LaCo4Sn3Sb9 (P1) | r²SCAN+rVV10 | calculated band gap: 0.2 eV
Mg2Hf2OHF13 (P1) | HSE06 hybrid DFT | calculated band gap: 7.2 eV
PaTe5 (Cmcm) | rev-vdW-DF2 | calculated band gap: 0.0 eV
RaTe3 (P-421m) | r²SCAN+rVV10 | calculated band gap: 1.1 eV